compound & space group & system & functional & remark & result \\
\hline
a-GaZnO (Ga:Zn = 1:1) & - & H atom (neighbours Ga at 1.67 Å (which has 4 O), Zn at 1.76 Å (3 O); nearest O at 2.61 and 2.62 Å) at an O vacancy holding two H (charge 0; as two H on metals; the missing O was bonded to 2 Ga and 1 Zn; nearest metals Ga at 1.8 Å, Zn at 2.0 Å, Zn at 3.0 Å, Zn at 3.1 Å and Ga at 3.2 Å) & HSE06 on r²SCAN geometries & such values missed their lab check, which had only other elements; a learned potential made the glass; includes a lasting rearrangement of the glass & ²H quadrupole coupling constant C_Q 0.081 MHz; asymmetry parameter of the nuclear quadrupole interaction 0.15 \\
an O vacancy with added 2 H near the interface of SiO2 on Si0.75Ge0.25(001) strained to Si & - & 0.3 Å into the Si0.75Ge0.25 from interface 1 & TASK & one site in one model; shallow levels aren't counted & charge state stable throughout the band gap of Si$_{0.75}$Ge$_{0.25}$ 0.00 e \\
hydroxylated ($\bar{1}$11) surface of monoclinic ZrO$_2$ with 4.5 bridging OH groups per nm² & - & Cl atom (bonded to Cl, and to O and Zr of the surface) of intact adsorbed Cl2, surface concentration Γ = 0.75 nm⁻² & r²SCAN ΔSCF on r²SCAN+rVV10 geometries & not checked against measurements; at best metastable, as a reacted form is lower; a bond of the surface opens & initial-state (IS) contribution to the Cl 2p3/2 core-electron binding energy (CEBE) shift from Cl bound to another Cl atom in gaseous Cl$_2$ -0.16 eV \\
bare diamond(100), with symmetric dimers (2×1) & - & C atom (in C2H5O; bonded to 2 H, O and C) of reacted EtOH (split into C2H5O (on C) and H (on C)), coverage 0.99 per nm² & PBEsol ΔSCF on r²SCAN+rVV10 geometries & other products may be lower & C 1s binding energy (referenced to the vacuum level of the adsorbate-free surface, calibrated to one measured line) 291.62 eV; ΔBE(C 1s) vs. the substrate peak 0.56 eV \\
bare, unpassivated ($\bar{1}$11) surface of the monoclinic polymorph of HfO$_2$ & - & F atom (bonded to Si, and to Hf of the surface; F-Si 1.68 Å, F-surface Hf 2.32 Å) of intact adsorbed SiF4, surface concentration Γ = 0.76 nm⁻² & r²SCAN ΔSCF on r²SCAN+rVV10 geometries & its lab check passed, but had no case like this; at best metastable, as a reacted form is lower & F 1s binding energy (referenced to the vacuum level of the adsorbate-free surface, calibrated to one measured line) 692.08 eV \\
zinc blende GaN with Sr on 25% of the cation sites and Ti on 25% of the cation sites & - & stress-free, one quasi-random Ga24Sr12Ti12N48 cell & r²SCAN+rVV10 & - & average AIM (Bader) charge of Ga 1.58 e; average AIM (Bader) charge of Ti 1.99 e; average AIM (Bader) charge of Sr 1.44 e; average AIM (Bader) charge of N -1.65 e \\
clean (001) face of TiSi$_2$ in the C54 structure & - & surface Si atom (bonded to 2 Si and 4 Ti, and to Ru of the adsorbate; level with the adsorbate-free surface's top heavy atom) beside intact adsorbed RuCp2, surface concentration Γ = 0.64 nm⁻² & RPBE ΔSCF on r²SCAN+rVV10 geometries & its lab check passed, but had no case like this; the thin slab distorts; the surface is metastable, as it has a lower form; partly dissociated, with a bond stretched by over 18%; a bond of the surface opens & Si 2p3/2 BE (vs. E$_F$, one-point calibration to experiment) 99.11 eV; ΔBE(Si 2p3/2) vs. the substrate peak 0.03 eV \\
γ-InSe (R3m) with Si on 2% of the In sites (3.4×10²⁰ cm⁻³) & - & bulk layered crystal, periodic array of neutral dopants, site beside 3 Se and 1 In (in its layer's lower half, along z), at the undoped r2SCAN+rVV10 lattice, site symmetry 3m, no spin-orbit coupling & r²SCAN on r²SCAN+rVV10 geometries & the same calculation in HSE06 missed its lab check; another form is close in energy, and other methods may prefer it; the sampled k-points may miss some valleys & increase in the optical gap ΔE$_g$,opt (undoped host, equal electron density in jellium) 0.826 eV; electron optical mass in the jellium-doped pure host at equal carrier density 0.314 mₑ; unscreened plasma frequency of the undoped host with the same number of electrons in a jellium background 1.22 eV \\
molybdenum disilicide & I4/mmm, No. 139 & freestanding 2.94 nm (110) film, 13-atomic-layer slab, ordered N adsorption on the top side at a coverage of 5.6 × 10¹⁴ atoms/cm², conduction along [1$\bar{1}$$\bar{1}$] at 300 K & RPBE on rescaled r²SCAN geometries & not checked against measurements & Sharvin conductance per width G$_{Sh}$/W at a Fermi-level offset of -0.2 eV 5.77 G₀/nm; Sharvin conductance per width G$_{Sh}$/W at a Fermi-level offset of -0.1 eV 5.64 G₀/nm; Sharvin conductance per width G$_{Sh}$/W at a Fermi-level offset of +0.1 eV 7.93 G₀/nm; Sharvin conductance per width G$_{Sh}$/W at a Fermi-level offset of +0.2 eV 8.15 G₀/nm \\
bare (100) face of TiN & - & surface Ti atom (bonded to 5 N, and to Cl of the adsorbate; 0.1 Å below the adsorbate-free surface's top heavy atom; one of 2 alike) beside reacted SiMe2Cl2 (split into C2H6ClSi (on Ti) and Cl (on Ti)), surface concentration Γ = 0.86 nm⁻² & RPBE ΔSCF on r²SCAN+rVV10 geometries & its lab check passed, but had no case like this; its calibration, in a metal, may not carry over; other products may be lower & Ti 2p3/2 BE (vs. E$_F$, one-point calibration to experiment) 454.95 eV \\
amorphous In$_2$O$_3$ & - & O atom (bonded to 4 In; 2.60 Å from the defect) at an O vacancy holding one H (charge +1; as H on metal; the missing O was bonded to 4 In; nearest metals In at 2.0 Å, In at 2.1 Å, In at 2.2 Å, In at 2.9 Å and In at 3.5 Å) & r2SCAN & such values missed their lab check; a learned potential made the glass; the sign means little, as η is near 1 & ¹⁷O quadrupole coupling C_Q (eQV_zz/h) -2.22 MHz; asymmetry parameter of the nuclear quadrupole interaction 0.96 \\
HZO & Pc, No. 7 & N$_{\mathrm{O}}$–Sc$_{\mathrm{Hf}}$ pair, polar orthorhombic phase, alternating Hf/Zr (001) layers, charge state +2, O site coordinated by 2 Hf (2.04–2.13 Å) and 1 Zr (2.17 Å) & r2SCAN & such values missed their lab check & defect-induced change in the 1s binding energy of one oxygen atom 5.0 Å from the center of the defect (initial-state model, relative to the perfect crystal) 0.49 eV \\
alpha-Al2O3 & R-3c & vanadium (V, which isn't a vacancy) on Al's site, charge -1, spin 3/2, about C3 symmetry, nucleus: V with 6 O at 2.03 to 2.08 Å, part of the defect and with the most spin & PBEsol on HSE06 geometries & not checked against measurements & ⁵¹V nuclear quadrupole coupling constant (NQCC) -0.48 MHz \\
unsaturated bond on a Si atom bonded to three other Si atoms, close to the interface of HfSiO$_4$ on Si(001) & - & 0.6 Å into the Si from interface 1, the upper (001) face of Si against HfSiO4, total charge 0, reaction: Si-H + H2O → Si-OH + H2 & RPBE & one path at one site in one model; not checked against measurements & ΔE$_{IS}$ relative to a lone neutral passivated DB and H$_2$O gas -0.18 eV; TS energy vs. isolated neutral passivated site + H$_2$O(g) 1.66 eV; ΔE of the final state (reference: passivated site alone at q = 0 and free H$_2$O) 0.37 eV \\
diffusion of the pair of substitutional Si and a vacancy on Ni sites along the Σ7 (321)[-111] symmetric tilt grain boundary in CsCl-type NiAl & - & - & PBEsol & not checked against measurements; the defect's lowest form includes an antisite, and might come apart & segregation energy referenced to the identical defect in bulk NiAl (negative values favor segregation) -1.20 eV \\
β-gallium oxide & - & Br$_{\mathrm{O}}$, at the O site with 3 Ga neighbors (average distance 1.91 Å), spin moment 1 μB in the +2 charge state and 0 μB in the +1 charge state & HSE06 & one charge is never the lowest (negative U); from an extrapolated curve; such barriers missed their lab check, and real ones can be far lower & Marcus-theory energy barrier to electron capture, initial charge +2 1.70 eV \\